Computed values

Crystal & Case & Theory & Remark & Mean nearest-neighbor cation–anion distance in cation layer 1 from the polarization's positive face [Å] & Mean nearest-neighbor cation–anion distance in cation layer 2 from the polarization's positive face [Å] & Mean nearest-neighbor cation–anion distance in cation layer 3 from the polarization's positive face [Å] & Mean nearest-neighbor cation–anion distance in cation layer 4 from the polarization's positive face [Å] & Mean nearest-neighbor cation–anion distance in cation layer 5 from the polarization's positive face [Å] \\
\hline
unsupported (111) nanosheet comprising 5 cationic layers of orthorhombic Pca21-HfO$_{2}$ & bulk P along [001], HCl surface density of 1 per 45 Å² on each of the two faces & r²SCAN+rVV10 & not checked against measurements & 2.134 & 2.123 & 2.121 & 2.120 & 2.130 \\